Simulation summary

Compound, Symmetry, Functional, Result
Sm2(CN2)NCl, Cmmm, r2SCAN meta-GGA, mean atoms-in-molecules (AIM) basin volume for Sm 17.0 Å3; mean atoms-in-molecules (AIM) basin volume for C 6.3 Å3; mean atoms-in-molecules (AIM) basin volume for N 15.8 Å3; mean atoms-in-molecules (AIM) basin volume for Cl 28.4 Å3
Ta2V3Cr, R-3m, r2SCAN meta-GGA, mean atoms-in-molecules (AIM) basin volume for Ta 17.3 Å3; mean atoms-in-molecules (AIM) basin volume for V 12.6 Å3; mean atoms-in-molecules (AIM) basin volume for Cr 15.1 Å3
CaNb2Ru3, P4/mmm, r2SCAN meta-GGA, mean atoms-in-molecules (AIM) basin volume for Ca 13.0 Å3; mean atoms-in-molecules (AIM) basin volume for Nb 13.0 Å3; mean atoms-in-molecules (AIM) basin volume for Ru 21.5 Å3
PtZn6Ga12, R-3, r2SCAN meta-GGA, mean atoms-in-molecules (AIM) basin volume for Pt 24.5 Å3; mean atoms-in-molecules (AIM) basin volume for Zn 15.6 Å3; mean atoms-in-molecules (AIM) basin volume for Ga 17.7 Å3
ScMg3Pd2, Pmc2_1, r2SCAN meta-GGA, mean atoms-in-molecules (AIM) basin volume for Sc 12.5 Å3; mean atoms-in-molecules (AIM) basin volume for Mg 7.1 Å3; mean atoms-in-molecules (AIM) basin volume for Pd 39.5 Å3
Y3TeSe2, P-3m1, r2SCAN+rVV10, mean atoms-in-molecules (AIM) basin volume for Y 16.5 Å3; mean atoms-in-molecules (AIM) basin volume for Te 39.3 Å3; mean atoms-in-molecules (AIM) basin volume for Se 31.6 Å3
Tm2Te5, Cmcm, r2SCAN+rVV10, mean atoms-in-molecules (AIM) basin volume for Tm 16.4 Å3; mean atoms-in-molecules (AIM) basin volume for Te 33.6 Å3
FrSb2, C2/m, r2SCAN+rVV10, mean atoms-in-molecules (AIM) basin volume for Fr 46.1 Å3; mean atoms-in-molecules (AIM) basin volume for Sb 43.6 Å3
ordered AgIn0.5Ga0.5Se2, I-4, r2SCAN+rVV10, mean atoms-in-molecules (AIM) basin volume for Ag 23.6 Å3; mean atoms-in-molecules (AIM) basin volume for In 21.0 Å3; mean atoms-in-molecules (AIM) basin volume for Ga 14.7 Å3; mean atoms-in-molecules (AIM) basin volume for Se 31.3 Å3
BaPt, Cmcm, r2SCAN meta-GGA, mean atoms-in-molecules (AIM) basin volume for Ba 27.1 Å3; mean atoms-in-molecules (AIM) basin volume for Pt 32.1 Å3
FePd6Ga, P4/mmm, r2SCAN meta-GGA, mean atoms-in-molecules (AIM) basin volume for Fe 10.8 Å3; mean atoms-in-molecules (AIM) basin volume for Pd 15.6 Å3; mean atoms-in-molecules (AIM) basin volume for Ga 12.0 Å3
CoFeS4, P2_1/c, r2SCAN meta-GGA, mean atoms-in-molecules (AIM) basin volume for Co 9.7 Å3; mean atoms-in-molecules (AIM) basin volume for Fe 9.3 Å3; mean atoms-in-molecules (AIM) basin volume for S 15.7 Å3
Ba3Bi6MgSe13, P2_1/m, r2SCAN+rVV10, mean atoms-in-molecules (AIM) basin volume for Ba 26.8 Å3; mean atoms-in-molecules (AIM) basin volume for Bi 24.3 Å3; mean atoms-in-molecules (AIM) basin volume for Mg 6.7 Å3; mean atoms-in-molecules (AIM) basin volume for Se 33.6 Å3
C6H8N2O2S, P-1, r2SCAN+rVV10, mean atoms-in-molecules (AIM) basin volume for C 7.5 Å3; mean atoms-in-molecules (AIM) basin volume for H 5.5 Å3; mean atoms-in-molecules (AIM) basin volume for O 17.9 Å3; mean atoms-in-molecules (AIM) basin volume for N 12.6 Å3; mean atoms-in-molecules (AIM) basin volume for S 30.0 Å3
Ba2Mg3Si4, C2/m, r2SCAN meta-GGA, mean atoms-in-molecules (AIM) basin volume for Ba 27.6 Å3; mean atoms-in-molecules (AIM) basin volume for Mg 7.7 Å3; mean atoms-in-molecules (AIM) basin volume for Si 35.0 Å3
Y3Mg3IrZn2, P-62m, r2SCAN meta-GGA, mean atoms-in-molecules (AIM) basin volume for Y 18.2 Å3; mean atoms-in-molecules (AIM) basin volume for Mg 8.1 Å3; mean atoms-in-molecules (AIM) basin volume for Ir 47.5 Å3; mean atoms-in-molecules (AIM) basin volume for Zn 36.7 Å3
BaMg2Cu, Cmcm, r2SCAN meta-GGA, mean atoms-in-molecules (AIM) basin volume for Ba 32.2 Å3; mean atoms-in-molecules (AIM) basin volume for Mg 17.5 Å3; mean atoms-in-molecules (AIM) basin volume for Cu 42.9 Å3
VCr3, Immm, r2SCAN meta-GGA, mean atoms-in-molecules (AIM) basin volume for V 11.7 Å3; mean atoms-in-molecules (AIM) basin volume for Cr 13.3 Å3
V2Rh5Ir, Amm2, r2SCAN meta-GGA, mean atoms-in-molecules (AIM) basin volume for V 8.9 Å3; mean atoms-in-molecules (AIM) basin volume for Rh 14.7 Å3; mean atoms-in-molecules (AIM) basin volume for Ir 16.6 Å3
Sr2CaScSe4, P2/m, r2SCAN+rVV10, mean atoms-in-molecules (AIM) basin volume for Sr 19.0 Å3; mean atoms-in-molecules (AIM) basin volume for Ca 13.5 Å3; mean atoms-in-molecules (AIM) basin volume for Sc 12.4 Å3; mean atoms-in-molecules (AIM) basin volume for Se 36.2 Å3
Rb2CdGaSb2, Ibam, r2SCAN+rVV10, mean atoms-in-molecules (AIM) basin volume for Rb 31.2 Å3; mean atoms-in-molecules (AIM) basin volume for Cd 24.2 Å3; mean atoms-in-molecules (AIM) basin volume for Ga 21.6 Å3; mean atoms-in-molecules (AIM) basin volume for Sb 46.3 Å3
BiMg30VO32, P4/mmm, r2SCAN+U, mean atoms-in-molecules (AIM) basin volume for Bi 17.8 Å3; mean atoms-in-molecules (AIM) basin volume for Mg 4.6 Å3; mean atoms-in-molecules (AIM) basin volume for V 9.6 Å3; mean atoms-in-molecules (AIM) basin volume for O 14.3 Å3
La8CoRu2, C2/m, r2SCAN meta-GGA, mean atoms-in-molecules (AIM) basin volume for La 32.5 Å3; mean atoms-in-molecules (AIM) basin volume for Co 26.5 Å3; mean atoms-in-molecules (AIM) basin volume for Ru 32.4 Å3
Cs3U2SCl10, I4/mmm, r2SCAN+U, mean atoms-in-molecules (AIM) basin volume for Cs 39.3 Å3; mean atoms-in-molecules (AIM) basin volume for U 18.3 Å3; mean atoms-in-molecules (AIM) basin volume for S 36.7 Å3; mean atoms-in-molecules (AIM) basin volume for Cl 34.4 Å3
La2(CN2)NI, Cmmm, r2SCAN meta-GGA, mean atoms-in-molecules (AIM) basin volume for La 20.6 Å3; mean atoms-in-molecules (AIM) basin volume for C 6.5 Å3; mean atoms-in-molecules (AIM) basin volume for N 17.1 Å3; mean atoms-in-molecules (AIM) basin volume for I 39.4 Å3
ZrRhGe, P-62m, r2SCAN meta-GGA, mean atoms-in-molecules (AIM) basin volume for Zr 13.9 Å3; mean atoms-in-molecules (AIM) basin volume for Rh 18.8 Å3; mean atoms-in-molecules (AIM) basin volume for Ge 17.2 Å3
Mg8Sn, I4/mmm, r2SCAN meta-GGA, mean atoms-in-molecules (AIM) basin volume for Mg 18.4 Å3; mean atoms-in-molecules (AIM) basin volume for Sn 55.6 Å3
C6H6BClO2, P2_1/c, r2SCAN+rVV10, mean atoms-in-molecules (AIM) basin volume for C 11.6 Å3; mean atoms-in-molecules (AIM) basin volume for H 5.0 Å3; mean atoms-in-molecules (AIM) basin volume for B 2.2 Å3; mean atoms-in-molecules (AIM) basin volume for O 18.3 Å3; mean atoms-in-molecules (AIM) basin volume for Cl 31.5 Å3
RbLiSiH6, P312, r2SCAN meta-GGA, mean atoms-in-molecules (AIM) basin volume for Rb 29.4 Å3; mean atoms-in-molecules (AIM) basin volume for Li 3.5 Å3; mean atoms-in-molecules (AIM) basin volume for Si 4.6 Å3; mean atoms-in-molecules (AIM) basin volume for H 12.1 Å3
Sr2Pd6P3, P-62m, r2SCAN meta-GGA, mean atoms-in-molecules (AIM) basin volume for Sr 16.8 Å3; mean atoms-in-molecules (AIM) basin volume for Pd 18.7 Å3; mean atoms-in-molecules (AIM) basin volume for P 18.0 Å3
Ce4AmO9, Imm2, r2SCAN+U, mean atoms-in-molecules (AIM) basin volume for Ce 16.0 Å3; mean atoms-in-molecules (AIM) basin volume for Am 19.6 Å3; mean atoms-in-molecules (AIM) basin volume for O 13.6 Å3
Pd2CuAu2, C2/m, r2SCAN meta-GGA, mean atoms-in-molecules (AIM) basin volume for Pd 15.4 Å3; mean atoms-in-molecules (AIM) basin volume for Cu 11.3 Å3; mean atoms-in-molecules (AIM) basin volume for Au 17.3 Å3